Simulation summary

formula, space group, case, method, remark, result
LiCl·H2O, Cmcm, O vacancy, DD-RSH-CAM, further charges may be stable, (0/2+) transition level above the valence band 3.54 eV; (0/2+) transition level below the conduction band 5.70 eV
MgMoN2, "P63/mmc, hexagonal", "(10-11) face, outermost layer half a plane of Mg, subsurface Mo", r²SCAN, -, change in distance of the outermost Mg atoms from the slab midplane on relaxation -0.09 Å